Computed values

Mo2SSe2Te [P3m1], +1% biaxial strain in the (0001) plane / DFT (LDA) / harmonic mean of the directional hole effective masses 0.902 mₑ